HgAsP (P3m1) was studied in r²SCAN+rVV10, where its volume equals 25 Å³ per atom.